Crystal  Symmetry  Method  Remark  Result
Ba2CdZnO2Te2  P3m1  HSE06 hybrid DFT  -  calculated minimum vertical gap between the valence and conduction bands 2.68 eV; calculated SOC-corrected band gap 2.39 eV; calculated smallest direct gap including spin–orbit coupling (SOC) 2.39 eV
C₁₂H₉ClN₂O₄S  No. 9  r2SCAN+rVV10  -  calculated minimum vertical gap between the valence and conduction bands 2.28 eV
Zr₃K₂Cl₉  No. 12  r2SCAN+rVV10  -  calculated minimum vertical gap between the valence and conduction bands 0.45 eV
Sn₂Mg₃CuS₈  No. 44  HSE06 hybrid DFT  -  calculated minimum vertical gap between the valence and conduction bands 0.11 eV
MgSrB₂O₅  No. 14  HSE06 hybrid DFT  -  calculated minimum vertical gap between the valence and conduction bands 6.64 eV; calculated SOC-corrected band gap 6.62 eV
V₂CaO₆  No. 12  HSE06 hybrid DFT  -  calculated minimum vertical gap between the valence and conduction bands 4.53 eV; calculated SOC-corrected band gap 4.51 eV
RbPbAs  P3m1  HSE06 hybrid DFT  -  calculated minimum vertical gap between the valence and conduction bands 0.86 eV; calculated SOC-corrected band gap 0.43 eV; calculated smallest direct gap including spin–orbit coupling (SOC) 0.49 eV
Pm₂GeI₂  No. 164  r2SCAN+rVV10  4f levels left out  calculated minimum vertical gap between the valence and conduction bands 0.51 eV; calculated SOC-corrected band gap 0.13 eV; calculated smallest direct gap including spin–orbit coupling (SOC) 0.49 eV